Tm3MgRh4 (space group R-3m), gap: HSE06, wavelength: 193, period: 100, width: 30, height: 150
functional: r2SCAN, with independent particles
film n at 193 nm: 1.66
film k at 193 nm: 1.98

Ni3Fe2(HPO3)4(SeO3)2·2H2O (space group P-1), gap: HSE06, wavelength: 193, period: 100, width: 30, height: 150
functional: r2SCAN+U with the gap of HSE06, with independent particles
film n at 193 nm: 2.04
film k at 193 nm: 0.35

Rb3GdBr6 (space group C2/c), gap: HSE06, wavelength: 193, period: 100, width: 30, height: 150
functional: r2SCAN with the gap of HSE06, with independent particles
film n at 193 nm: 2.10
film k at 193 nm: 0.05

Hf5GaSn3 (space group P6_3/mcm), gap: HSE06, wavelength: 193, period: 100, width: 30, height: 150
functional: PBEsol, with independent particles
film n at 193 nm: 1.66
film k at 193 nm: 2.61